DFT results

PaFe2B6 [Immm] was studied in DFT-r2SCAN, where its net magnetization equals 0.32 μB/atom. YMg4Cu2 [Cmmm] was studied in DFT-r2SCAN, where its bare intraband plasma frequency ħω_p equals 6.33 eV, its lowest principal unscreened plasma frequency equals 5.83 eV, its lowest plasmon energy equals 11.47 eV, its plasmonic quality factor −ε1/ε2 at 633 nm equals 0.88, its solar absorptance αs (opaque) equals 25 % and its daylight transmittance of a 10 nm film equals 29 %. Within DFT-r2SCAN, Hf6Pt7Al16 [Fm-3m] is found to have an average Bader volume of Hf of 16.2 Å^3, an average Bader volume of Pt of 35.0 Å^3 and an average Bader volume of Al of 7.7 Å^3. cubic La4Te3 [I-43d] was studied in r2SCAN+rVV10, where its plasma energy ħω_p equals 1.17 eV, its vF,rms equals 2.39 ×10⁵ m/s and its product of electrical resistivity ρ and carrier mean free path λ equals 91.4 ×10⁻¹⁶ Ω m². Within DFT-r2SCAN, olivine LiInGeO4 is found to have a ΔE_hull of 0.0 meV/atom, an E_coh per atom of 4.72 eV/atom and a ρ_calc of 5.25 g cm⁻³. Within r2SCAN+rVV10, rhombohedral KBiPo2 [R-3m] is found to have a zz component of the K electric-field-gradient tensor in its principal axis system of -0.78 ×10²¹ V/m², an asymmetry parameter of the electric field gradient at K of 0.00, an absolute value of eQV_zz/h at the potassium nucleus of 1.14 MHz, a max. NQR freq. (K) of 0.570 MHz, a zz component of the Bi electric-field-gradient tensor in its principal axis system of 0.67 ×10²¹ V/m² and an asymmetry parameter of the electric field gradient at Bi of 0.00. Within DFT-r2SCAN, tetragonal ScRu4ZnGa2 [P4/mmm] is found to have a mean net atomic charge of Sc from Bader analysis of 1.51 e, a mean net atomic charge of Ru from Bader analysis of -0.61 e, a mean net atomic charge of Zn from Bader analysis of 0.30 e and a mean net atomic charge of Ga from Bader analysis of 0.32 e. Within r2SCAN+rVV10, tetragonal Fr2PtH2 [I4/mmm] is found to have an in-plane (ab) electron effective mass of 0.30 m₀ and an electron m* (∥ c) of 0.55 m₀.